Relaxed structures from a DFT study of Cd on C's site in C (Fd-3m)

They can include metastable forms, forms that only their symmetry keeps from distorting, and reference structures, such as a clean host or a free molecule. Many lattices were held, and may come from another functional. Learned potentials proposed many of the starting structures, and made any amorphous part.

A supercell with the defect (215 C and 1 Cd atoms, charge +1, net moment 1 μB), relaxed in HSE06:
216
Lattice="0 0 10.6793 0 -10.6793 0 10.6793 0 0" pbc="T T T"
C 0.441 -10.236 0.442
C 4.005 -10.234 0.442
C 7.569 -10.232 0.441
C 2.216 -8.472 0.436
C 5.787 -8.459 0.443
C 9.342 -8.458 0.442
C 0.426 -6.683 0.435
C 3.988 -6.719 0.4
C 7.569 -6.676 0.443
C 2.179 -4.911 0.4
C 5.829 -4.878 0.4
C 9.344 -4.894 0.442
C 0.441 -3.113 0.443
C 4.021 -3.069 0.399
C 7.582 -3.106 0.436
C 2.223 -1.331 0.443
C 5.793 -1.316 0.435
C 9.347 -1.331 0.441
C 2.901 -5.994 1.122
C 5.104 -3.79 1.121
C 3.112 -9.351 1.332
C 10.226 -9.353 1.333
C 6.68 -9.349 1.334
C 1.293 -7.605 1.328
C 4.893 -7.58 1.336
C 8.459 -7.57 1.334
C 6.69 -5.782 1.336
C 10.228 -5.787 1.332
C 1.32 -4.006 1.337
C 8.461 -4.002 1.332
C 3.116 -2.21 1.337
C 6.715 -2.183 1.328
C 10.23 -2.22 1.334
C 1.33 -0.441 1.334
C 4.897 -0.439 1.332
C 8.463 -0.436 1.333
C 2.221 -10.234 2.225
C 5.788 -10.235 2.225
C 9.345 -10.235 2.225
C 0.426 -8.474 2.224
C 4.005 -8.465 2.225
C 7.586 -8.476 2.225
C 2.178 -6.719 2.208
C 5.834 -6.724 2.239
C 9.345 -6.678 2.225
C 0.435 -4.894 2.225
Cd 4.024 -4.914 2.248
C 7.575 -4.895 2.225
C 2.177 -3.067 2.241
C 5.829 -3.068 2.208
C 9.344 -3.111 2.225
C 0.424 -1.314 2.225
C 4.004 -1.325 2.224
C 7.584 -1.316 2.224
C 4.898 -9.352 3.118
C 8.464 -9.354 3.117
C 1.33 -9.348 3.115
C 3.116 -7.58 3.112
C 6.721 -7.611 3.124
C 10.231 -7.569 3.116
C 1.319 -5.782 3.113
C 8.461 -5.788 3.118
C 6.69 -4.006 3.112
C 10.228 -4.001 3.118
C 1.291 -2.181 3.121
C 4.892 -2.209 3.113
C 8.458 -2.22 3.115
C 3.111 -0.438 3.118
C 6.679 -0.442 3.116
C 10.225 -0.436 3.116
C 2.898 -3.788 3.324
C 5.139 -6.029 3.356
C 0.441 -10.232 4.008
C 4.005 -10.235 4.008
C 7.569 -10.238 4.008
C 2.223 -8.458 4.007
C 5.796 -8.476 4.015
C 9.348 -8.459 4.008
C 0.441 -6.676 4.007
C 7.586 -6.685 4.015
C 2.178 -4.877 4.048
C 9.345 -4.895 4.008
C 0.426 -3.105 4.014
C 3.986 -3.068 4.048
C 7.569 -3.113 4.007
C 2.215 -1.316 4.013
C 5.786 -1.331 4.007
C 9.342 -1.331 4.008
C 4.02 -6.723 4.052
C 5.833 -4.91 4.052
C 6.682 -9.355 4.902
C 3.114 -9.348 4.9
C 10.235 -9.344 4.897
C 1.335 -7.564 4.894
C 4.904 -7.61 4.94
C 8.465 -7.572 4.902
C 3.116 -5.781 4.909
C 6.72 -5.794 4.94
C 10.231 -5.785 4.9
C 1.293 -3.997 4.936
C 4.891 -4.006 4.909
C 8.458 -4.004 4.9
C 3.107 -2.183 4.936
C 6.674 -2.225 4.894
C 10.225 -2.219 4.901
C 1.328 -0.436 4.901
C 4.895 -0.441 4.9
C 8.454 -0.446 4.897
C 2.221 -10.232 5.789
C 5.788 -10.238 5.789
C 9.345 -10.235 5.786
C 0.445 -8.455 5.785
C 4.005 -8.475 5.805
C 7.569 -8.459 5.789
C 2.223 -6.676 5.788
C 5.795 -6.685 5.805
C 9.348 -6.678 5.789
C 0.426 -4.894 5.804
C 4.005 -4.895 5.794
C 7.585 -4.895 5.805
C 2.215 -3.105 5.802
C 5.786 -3.113 5.788
C 9.342 -3.111 5.789
C 0.441 -1.331 5.788
C 4.004 -1.316 5.804
C 7.565 -1.335 5.785
C 4.897 -9.354 6.684
C 1.333 -9.344 6.674
C 8.456 -9.346 6.677
C 3.114 -7.569 6.679
C 6.682 -7.572 6.685
C 10.235 -7.566 6.675
C 1.33 -5.785 6.678
C 4.898 -5.788 6.681
C 8.464 -5.787 6.684
C 3.111 -4.002 6.681
C 6.679 -4.004 6.678
C 10.226 -4.003 6.683
C 1.328 -2.219 6.683
C 4.895 -2.22 6.678
C 8.454 -2.223 6.674
C 3.113 -0.436 6.683
C 6.677 -0.446 6.675
C 10.233 -0.444 6.676
C 0.444 -10.234 7.565
C 4.005 -10.234 7.565
C 7.566 -10.235 7.565
C 2.222 -8.458 7.562
C 5.788 -8.459 7.568
C 9.345 -8.456 7.565
C 0.441 -6.678 7.562
C 4.005 -6.678 7.565
C 7.569 -6.678 7.568
C 2.222 -4.894 7.565
C 5.788 -4.895 7.565
C 9.345 -4.895 7.565
C 0.441 -3.111 7.567
C 4.004 -3.112 7.565
C 7.568 -3.112 7.562
C 2.221 -1.331 7.567
C 5.788 -1.331 7.562
C 9.344 -1.333 7.565
C 3.113 -9.353 8.446
C 1.329 -7.57 8.446
C 3.112 -5.787 8.449
C 10.226 -5.786 8.446
C 4.897 -4.002 8.448
C 8.463 -4.003 8.446
C 6.68 -2.219 8.446
C 4.896 -0.436 8.446
C 6.677 -9.344 8.455
C 10.233 -9.346 8.453
C 4.895 -7.569 8.451
C 8.454 -7.567 8.455
C 6.679 -5.785 8.451
C 1.33 -4.004 8.451
C 3.114 -2.22 8.451
C 10.235 -2.223 8.455
C 1.333 -0.445 8.455
C 8.456 -0.444 8.453
C 2.222 -10.237 9.341
C 5.788 -10.232 9.34
C 9.344 -10.234 9.343
C 0.442 -8.458 9.341
C 4.004 -8.473 9.325
C 7.565 -8.455 9.344
C 2.215 -6.683 9.326
C 5.786 -6.676 9.341
C 9.342 -6.678 9.341
C 0.425 -4.895 9.325
C 4.004 -4.894 9.335
C 7.584 -4.894 9.325
C 2.223 -3.113 9.341
C 5.793 -3.105 9.326
C 9.347 -3.111 9.34
C 0.445 -1.334 9.344
C 4.005 -1.315 9.325
C 7.568 -1.332 9.341
C 1.329 -9.353 10.228
C 4.895 -9.348 10.23
C 8.454 -9.344 10.232
C 3.108 -7.605 10.193
C 6.674 -7.564 10.235
C 10.226 -7.57 10.228
C 1.293 -5.79 10.193
C 4.893 -5.782 10.22
C 8.458 -5.785 10.229
C 3.116 -4.006 10.221
C 6.715 -3.998 10.193
C 10.23 -4.004 10.229
C 1.335 -2.225 10.235
C 4.9 -2.183 10.193
C 8.463 -2.219 10.228
C 3.114 -0.441 10.229
C 6.68 -0.436 10.228
C 10.235 -0.445 10.232
